Computed values

Crystal; Space group; Case; Method; Remark; Result
CoNi3Si4; P21/m; -; MACE-MPA-0 (machine-learned potential); -; average volume per atom 11.9 Å^3/atom
(0001)-oriented beta-Sn₃N₄ surface; -; 3.5 Å thick film; PBEsol; doubtful: it includes the strain energy of another functional's geometry; specific surface energy 0.86 J m⁻²
CoAgAs₂; P-3m1; -; SevenNet-l3i5 (machine-learned potential); -; "stiffness matrix element C44 16.62 GPa; Poisson's ratio (Voigt–Reuss–Hill average) 0.423; isotropic aggregate VP 3.977 km s⁻¹; polycrystalline transverse sound velocity 1.455 km s⁻¹; elastic Debye temperature θD 190.1 K"
(11-20)-oriented InGa₃P₄ surface; P3m1; 7.9 Å thick film; PBE; -; specific surface energy 0.55 J m⁻²
AlGa3N4; P3m1; O substituting for N (site 4 of 4), 1 in 16; PBEsol; -; substitution energy E_sub -0.61 eV
MgGaAl₁₄; R-3m; -; PBEsol; doubtful: it includes the strain energy of another functional's geometry; ΔHf -0.01 eV per atom
(0001)-oriented CoCu₂ surface; P-3m1; 6.3 Å thick film; revPBE; -; specific surface energy 1.67 J m⁻²
(111)-oriented L12 AgPt₃ surface; Pm-3m; 6.8 Å thick film; r²SCAN+rVV10; -; density of states within about 0.2 eV of the Fermi energy 1.040 states/eV per atom
CSi₃; P3m1; As incorporated on the C sublattice (site 1 of 2), 1/8 substitution; PBEsol; doubtful: it includes the strain energy of another functional's geometry; substitution energy E_sub 0.09 eV
Al3PN2; Cmc21; (110) surface, 15.1 Å film; PBE0@PBE; -; computed band gap 3.98 eV
(110)-oriented NbVO₄ surface; I4₁md; 7.0 Å thick film; MACE-MPA-0 (machine-learned potential); -; specific surface energy 0.92 J m⁻²
Hf₂TaS₅Se; Cm; atomically thin sheet, 1L nanosheet; PBE+D3(BJ); -; ΔHf -1.32 eV per atom